Calculated properties

Sc6CO5 (C2/m) by HSE06 hybrid DFT => theoretical band gap 0.00 eV
barium nickel osmium oxide (Ba2NiOsO6) (P-3m1) by r²SCAN+U => d ln M/d ln V 0.08, bulk modulus (K) 129 GPa
HI3O8 (P21/c) by r²SCAN+rVV10 => per-atom electron population of the occupied H(1s) states 0.3, VBM-referenced center of mass of the occupied H 1s partial DOS -6.63 eV, per-atom electron population of the occupied I(5p) states 2.2, VBM-referenced center of mass of the occupied I 5p partial DOS -5.27 eV, per-atom electron population of the occupied O(2p) states 4.9, VBM-referenced center of mass of the occupied O 2p partial DOS -2.47 eV
CaAgZn (Pnma) by r2SCAN meta-GGA => spectral extent of optical hyperbolicity 0.00 eV, mean imaginary part of the interband dielectric function from 800 to 2500 nm 31